Computed values

monoclinic Al7N8Sc in Cm, no. 8, Mn at the Al position, ordered-alloy cell, site 2a, N coordination number 4, mean interatomic distance to these N atoms 1.91 Å
functional: r2SCAN meta-GGA
d_min(Mn–N), q = -1: 2.04 Å
off-center distance of the Mn dopant, charge state -1: 0.05 Å